aqueous cleavage of the B-O bond of B(OH)2-OPO(OH)2 (a cluster model of borophosphosilicate glass) by water (helped by H3PO4), extra explicit waters: 3, etchant: 1 M, mechanism: associative | LC-ωPBE-D3(BJ)/SMD//B3LYP-D4 (remark: this method missed its lab check) | Gibbs energy of the reactant complex relative to the separated reactants (25 °C): -12.4 kJ/mol
a-InGaZnO (In:Ga:Zn = 1:3:6), O atom (neighbours Zn at 2.04 Å (which has 5 O), Zn at 2.07 Å (4 O), In at 2.08 Å (5 O), Zn at 2.15 Å (4 O); 2.41 Å from the defect) at an O vacancy (charge +2; the missing O was bonded to 1 In and 3 Zn; nearest metals Zn at 2.2 Å, Zn at 2.2 Å, Zn at 2.3 Å, In at 2.4 Å and Zn at 3.0 Å), 1 eV broadening, energies calibrated against the measured ZnO peak | r2SCAN with a full core hole (remark: not checked against measurements; a learned potential made the glass; includes a lasting rearrangement of the glass) | peak cross-section of the O K-edge absorption (1st of 4 peaks): 1.14 Mb | peak cross-section of the O K-edge absorption (2nd of 4 peaks): 0.73 Mb | peak cross-section of the O K-edge absorption (3rd of 4 peaks): 0.61 Mb | peak cross-section of the O K-edge absorption (4th of 4 peaks): 0.45 Mb
reactant complex of the gas-phase ligand exchange Cu(iPr-amd) + TiCl4 → CuCl + Ti(iPr-amd)Cl3, singlet; iPr-amd: N,N'-diisopropylacetamidinate | r2SCAN-D4//ωB97X-D3(BJ) (remark: not checked against measurements) | enthalpy at 298 K relative to the separated reactants: -148.8 kJ/mol
the gas-phase oxidative addition CoCp(CO) + HBr → CoHCpBr(CO) | ωB97M-V//ωB97X-D3(BJ) (remark: this method missed its lab check on activation energies) | activation enthalpy at 298 K (from separated reactants, triplet path): 13.3 kJ/mol
alpha-Al₂O₃ [No. 167], substitutional zinc impurity at the aluminum site neighboring a substitutional zinc impurity at the aluminum site, charge 0, spin 1, about Ci symmetry, nucleus: Al with 6 O at 1.84 to 2.00 Å, 1.85 Å from the atom with the most spin, mean of 2 alike | hybrid DFT (HSE06) (remark: HSE06, which gave the structure, may spread the hole too far; the isotropic part lacks core polarization) | principal ²⁷Al hyperfine value (smallest in size): -9.04 MHz | principal ²⁷Al hyperfine value (middle in size): -10.7 MHz | principal ²⁷Al hyperfine value (largest in size): -11.0 MHz
Si₄O₅N₂ film on the Si(001) substrate, added O atom (bonded to 1 H at 0.96 Å and 1 Si at 1.68 Å with an angle of 109°; 0.9 Å into the Si from the interface) at a Si dangling bond (backed by three Si, a centre of the Pb family) with added OH (charge 0; 0.7 Å into the Si from the interface) in a stack | r2SCAN ΔSCF on HSE06 geometries (remark: atoms' shifts narrowly missed their lab check; one small model of the interface; includes this model's interface dipole) | core-level O 1s binding-energy shift (relative to the mean line inside the amorphous Si4O5N2 without the defect): -0.96 eV
InGaZnO₄ in a low-density amorphous state at 5.24 g/cm³, O atom (bonded to 2 In and 1 Zn; 3.59 Å from the defect) at an O vacancy with one H 2.5 Å away (charge -1; as H on metal; the missing O was bonded to 2 In and 2 Zn; the metals nearest to the vacant site are In at 1.7 Å, Zn at 1.8 Å, In at 2.1 Å, Zn at 2.3 Å and Ga at 3.4 Å) | HSE06 on r2SCAN geometries (remark: such values missed their lab check; a learned potential made the glass; it may ionize in a larger cell; metals trap two of the electrons, and in HSE06 such forms are almost never as stable as charge +1) | quadrupole coupling C_Q of ¹⁷O: 5.08 MHz
m-phase HfO₂(001) on an amorphous SiO₂ layer, O vacancy (charge +2; 3.4 Å into the monoclinic HfO2 from the interface; nearest its centre are O at 0.3 Å, Hf at 2.0 Å and Hf at 2.1 Å) in a stack | PBEsol on HSE06 geometries (remark: atoms' shifts narrowly missed their lab check; one small model of the interface; atoms move off their sites; the defect has rebonded away from its first site) | initial-state O 1s binding-energy shift caused by the defect (one atom 3.3 Å from the defect's centre, the higher in value of 2 sorts there): 0.88 eV | initial-state O 1s binding-energy shift caused by the defect (one atom 3.5 Å from the defect's centre): 0.40 eV | initial-state Hf 4f binding-energy shift caused by the defect (one atom 3.6 Å from the defect's centre, the lower in value of 2 sorts there): 0.36 eV | initial-state Hf 4f binding-energy shift caused by the defect (one atom 3.6 Å from the defect's centre, the higher in value of 2 sorts there): 1.13 eV
W at the coincidence interface of Rh(111) with Ta-terminated WC-type TaN(0001), substituting on the most compressed Rh site, one solute atom per 1.00 nm², matched at 16:13 surface cells, rotated by 13.9°, TaN strained by 1.5% and 1.5% | DFT (r2SCAN) (remark: not checked against measurements; an idealized interface, with no sites tried inside the TaN) | segregation energy from a substitutional site in bulk Rh (negative if bound): 0.35 eV
gaseous VOF, name: fluorooxovanadium | binary-encounter-Bethe (BEB) theory on Hartree-Fock orbitals with an ωB97M-V threshold (remark: not checked against measurements) | electron-impact ionization rate coefficient (Maxwellian electrons, kT = 2 eV): 1e-16 m³/s | electron-impact ionization rate coefficient (Maxwellian electrons, kT = 3 eV): 8.8e-16 m³/s
bare Cu(100), O atom (bonded to C, and to Cu of the surface; accepting an H bond from O) of intact adsorbed hexafluoroacetylacetone (enol), coverage 0.99 per nm² | RPBE ΔSCF on r2SCAN+rVV10 geometries (remark: not checked against measurements) | core-level O 1s binding-energy shift (relative to O bonded to C in gaseous Hhfac, after adding the adsorbate-free surface's work function): -3.62 eV
a-InGaZnO (In:Ga:Zn = 10:1:1), O atom (bonded to 3 In; 1.73 Å from the defect) at interstitial H (charge -1; as a hydroxyl; nearest metals In at 2.7 Å, In at 2.8 Å, In at 2.8 Å, In at 3.0 Å and In at 3.0 Å) | LAK on r2SCAN geometries (remark: such values missed their lab check; a learned potential made the glass; metals trap two of the electrons, and in HSE06 such forms are almost never as stable as charge +1; includes a lasting rearrangement of the glass) | quadrupole coupling C_Q of ¹⁷O: 2.94 MHz